Calculations on a neutral missing gallium atom in BaZnGa (Pnma, #62) (24-atom cell) with hybrid DFT (HSE06) yield a mean density of states in a window of roughly ±0.4 eV centred on EF of 0.486 states/eV per atom.
Calculations on arsenic incorporated on the germanium sublattice (site 1 of 13) in ordered Sn₀.₅Ge₆.₅C (Cm, #8) (1 in 39) with DFT (LDA) yield a mean density of states in a window of roughly ±0.4 eV centred on EF of 0.195 states/eV per atom.
With MS0, we obtain for a neutral Ag-on-Pt antisite in Ba4PtAg2 (P-1) (35-atom cell) a mean density of states in a window of roughly ±0.4 eV centred on EF of 0.632 states/eV per atom.
With SOGGA, we obtain for Mg₆YTi (P4/mmm, #123) a mean density of states in a window of roughly ±0.4 eV centred on EF of 0.971 states/eV per atom and a max. atomic spin moment ms of 0.001 μB.
With DFT (r2SCAN), we obtain for palladium incorporated on the platinum sublattice (11-fold site) in Pt₅SnP (P4/mmm, #123) (1 in 20) a mean density of states in a window of roughly ±0.4 eV centred on EF of 0.351 states/eV per atom.
With DFT (r2SCAN), we obtain for iron incorporated on the cobalt sublattice (site 1 of 5) in Ru₃Ir₂Co₅ (P3m1, #156) (20% Fe) a mean density of states in a window of roughly ±0.4 eV centred on EF of 0.901 states/eV per atom, a spin polarisation near the Fermi level of -22.72 %, a total spin moment per cell of 10.66 μB and a max. atomic spin moment ms of 2.946 μB.
With DFT (PBEsol), we obtain for CoPt₃Cu₈Al₂ (Pm, #6) a mean density of states in a window of roughly ±0.4 eV centred on EF of 0.530 states/eV per atom, a spin polarisation near the Fermi level of -29.94 %, a max. atomic spin moment ms of 1.745 μB and a Pt₂Cu₄Al–Co₂Cu₄Al mixing energy (R3m endmembers as reference) of 13.90 meV per atom.
Calculations on CaMgAg₅ (I-4m2, #119) with hybrid DFT (HSE06) yield a mean density of states in a window of roughly ±0.4 eV centred on EF of 0.323 states/eV per atom.
With r2SCAN+D3(BJ), we obtain for sodium incorporated on the aluminum sublattice in L12 Pt₃Al (1 in 8) a mean density of states in a window of roughly ±0.4 eV centred on EF of 0.609 states/eV per atom.
With DFT (r2SCAN), we obtain for MnRu4FeGa2 (P4/mmm) a mean density of states in a window of roughly ±0.4 eV centred on EF of 0.612 states/eV per atom and a max. atomic spin moment ms of 3.048 μB.
With DFT (PBEsol), we obtain for LaPd₂Rh₂Hg (Imm2, #44) a mean density of states in a window of roughly ±0.4 eV centred on EF of 0.973 states/eV per atom and a LaPd₄Hg–LaRh₄Hg mixing energy (F-43m endmembers as reference) of 36.07 meV per atom.
With rev-vdW-DF2, we obtain for ZrRu₂Sn (Fm-3m, #225) a mean density of states in a window of roughly ±0.4 eV centred on EF of 0.218 states/eV per atom.
Calculations on Zr₄GaN₃ (P6₃/mmc, #194) with HISS yield a mean density of states in a window of roughly ±0.4 eV centred on EF of 0.213 states/eV per atom.
With r2SCAN+SOC, we obtain for indium incorporated on the gold sublattice in BaMgAu₂Ga (I-4m2, #119) (1 in 10) a mean density of states in a window of roughly ±0.4 eV centred on EF of 0.507 states/eV per atom.
With rev-vdW-DF2, we obtain for chlorine incorporated on the phosphorus sublattice (8-fold site) in tungsten diphosphide (WP₂) (C2/m, #12) (4.17% Cl) a mean density of states in a window of roughly ±0.4 eV centred on EF of 0.334 states/eV per atom.
Calculations on silicon incorporated on the arsenic sublattice in Ba₂As (Pnma, #62) (1 in 8) with HISS yield a mean density of states in a window of roughly ±0.4 eV centred on EF of 0.589 states/eV per atom.